Simulation summary

| Formula | Space group | Theory | Calculated electronic band gap [eV] |
|---|---|---|---|
| NbSi7C8 | P3m1 | DFT-HSE06 | 0.0 |